Simulation summary

* Ba₂SrReO₆ (space group C2/m): hybrid DFT (HSE06) near-Fermi-level density of states (DOS, window half-width ≈ 0.4 eV) 0.429 states/eV per atom
* HgAsP (space group P3m1), bismuth on the phosphorus site (BiP), substituted fraction x = 1/9: rVV10 near-Fermi-level density of states (DOS, window half-width ≈ 0.4 eV) 0.101 states/eV per atom
* tetragonal silver indium disulfide, selenium on the silver site (SeAg), substituted fraction x = 1/8: r2SCAN+rVV10 total magnetic moment per cell 1 Bohr magnetons, largest local spin magnetic moment μ_spin 0.410 Bohr magnetons
* Co₃Ni₈ (space group C2/m), (1 0 0) face, 11.3 Å slab: hybrid DFT (HSE06) electron work function 4.1 eV
* MgCdHg₂Se₄ (space group P4mm): DFT (PBEsol) calculated E_gap 0.0 eV
* HfZr₃S₆Se₂ (space group P2/m), vanadium on the zirconium site (site 3 of 3), substituted fraction x = 1/6: r2SCAN+D3(BJ)-ATM total magnetic moment per cell 1 Bohr magnetons, largest local spin magnetic moment μ_spin 1.320 Bohr magnetons
* Zr₅C₄N (space group Immm): PET-OMat-S (machine-learned potential) θD from the mean sound velocity 685.1 K
* WIrO₆ (space group Fm3̄m): HSE12s near-Fermi-level density of states (DOS, window half-width ≈ 0.4 eV) 0.472 states/eV per atom
* La₂Cu₂O₅ (space group Pbam), (1 0 0) face, 5.4 Å slab: hybrid DFT (HSE06) (remark: doubtful) electron work function 3.7 eV
* HfV₂O₆ (space group C2/m), (1 1 0) face, 6.5 Å slab: AM05 IP 4.3 eV
* Rb₂CuF₅ (space group P4/mmm), neutral interstitial copper (Cuᵢ), 32-atom simulation cell: DFT (r2SCAN) total magnetic moment per cell 1 Bohr magnetons, largest local spin magnetic moment μ_spin 1.135 Bohr magnetons
* Rh₂NiZn₃ (space group P3̄m1): MACE-MPA-0 (machine-learned potential) V/N 13 Å³/atom